Simulation summary

Sn6Se2Te3S in C2 by DFT-r2SCAN (remark: doubtful: the cell and its end members may not have kept one structure) -> excess enthalpy over a mechanical mixture of Immm Sn3SeTe2 and Immm Sn3SeS2 4.243 meV/atom